{"formula": "Ga2O3", "sg": "Cc, No. 9", "xc": "derived from DFT (r2SCAN)", "energy gap E_g of the r²SCAN calculation used as input to G₀W₀ [eV]": 2.83}
{"formula": "ScBi3O6", "sg": "Ia-3, No. 206", "case": "start: r²SCAN", "xc": "derived from DFT (r2SCAN)", "energy gap E_g of the r²SCAN calculation used as input to G₀W₀ [eV]": 2.53}
{"formula": "arsenopyrite-type OsAsS", "xc": "derived from DFT (r2SCAN)", "energy gap E_g of the r²SCAN calculation used as input to G₀W₀ [eV]": 1.27}
{"formula": "ordered Hg0.4Cd0.4Zn0.2Te", "sg": "C2, No. 5", "case": "start: r²SCAN", "xc": "derived from DFT (r2SCAN)", "energy gap E_g of the r²SCAN calculation used as input to G₀W₀ [eV]": 0.61}
{"formula": "Ag4Sb2O5", "sg": "Pnna", "xc": "derived from DFT (r2SCAN)", "energy gap E_g of the r²SCAN calculation used as input to G₀W₀ [eV]": 2.06}
{"formula": "Pm2O3", "sg": "Ia-3", "xc": "derived from DFT (r2SCAN)", "remark": "4f levels left out", "energy gap E_g of the r²SCAN calculation used as input to G₀W₀ [eV]": 4.22}